Calculated properties

| crystal | space group | system | theory | formation enthalpy [eV atom⁻¹] | measured |
|---|---|---|---|---|---|
| LaRh3B2 | P6/mmm | - | DFT-r2SCAN | -0.72 | - |
| AlMoF6 | P21/c, no. 14 | - | r²SCAN+U+rVV10 | -3.33 | - |
| strontium tungstate (SrWO4) | P21/c, no. 14 | - | DFT-r2SCAN | -2.83 | SrWO4 (I41/a): formation enthalpy = -398.3 kcal/mol (298 K) |
| La2TiTaO3N3 | Pc, no. 7 | - | DFT-r2SCAN | -2.62 | - |
| In4GaN5 | Cmc21 | - | r²SCAN+rVV10 | -0.25 | - |
| ScInTeSe | R3m | - | DFT-r2SCAN | -1.16 | - |
| Mg2ScNbO6 | R3, no. 146 | - | DFT-r2SCAN | -3.19 | - |
| LiMo3N4 | Pbcm, no. 57 | - | DFT-r2SCAN | -0.73 | - |
| LiY2Mg2AlB12 | Pmc21, no. 26 | - | DFT-r2SCAN | -0.42 | - |
| InWO4 | Pnma, no. 62 | spin polarisation off | DFT-r2SCAN | -2.04 | - |
| MgHfTeO6 | P312, no. 149 | - | DFT-HSE06 | -2.28 | - |
| Sb4Te4SeS | R-3m | - | r²SCAN+rVV10 | -0.19 | - |
| Cs2Ge11 | Ama2, no. 40 | spin polarisation off | DFT-r2SCAN | -0.10 | - |
| Mg2AsI6Br | C2/m | - | DFT-HSE06 | -0.85 | - |
| Mn4Co | I4/mmm | - | DFT-r2SCAN | -0.12 | - |
| KP3 | R3, no. 146 | - | DFT-HSE06 | -0.37 | - |
| Hf2CN | Fd-3m, no. 227 | - | DFT-r2SCAN | -1.58 | - |
| VO2 | Pmma | - | r²SCAN+U | -2.46 | V2O4 (P21/c): formation enthalpy = -344 kcal/mol (298 K) |
| Co3BeSi4 | C2/m, no. 12 | - | DFT-r2SCAN | -0.37 | - |
| Ra7BaPd2Te2 | P3m1, no. 156 | - | r²SCAN+rVV10 | -0.81 | - |
| Ti2InN | P63/mmc | - | DFT-PBEsol | -1.21 | - |
| PdSiS3 | C2/m, no. 12 | - | r²SCAN+rVV10 | -0.62 | - |
| Al2GeV2O10 | Cmcm, no. 63 | - | r²SCAN+U | -2.54 | - |
| KBi3 | Pm-3m, no. 221 | - | r²SCAN+rVV10 | -0.15 | - |
| CsAgSiTe3 | P2221, no. 17 | - | DFT-r2SCAN | -0.45 | - |
| Tl2Ca2Pb2Mg3Ge4S16 | I-42d, no. 122 | - | DFT-HSE06 | -0.94 | - |
| thallium hexafluoroaluminate (Tl3AlF6) | R-3, no. 148 | - | DFT-r2SCAN | -2.74 | - |
| Cu2HfTa2WO11 | C2/c, no. 15 | - | r²SCAN+U | -2.58 | - |
| Rb2Ba2SbP | P-6m2, no. 187 | - | DFT-r2SCAN | -0.89 | - |
| Ta5Fe6GeSb4 | I-4 | - | DFT-r2SCAN | -0.08 | - |
| BaPb2O | P4/nmm | - | r²SCAN+rVV10 | -1.31 | - |
| Ca2GeSe3 | Immm, no. 71 | - | r²SCAN+rVV10 | -1.57 | - |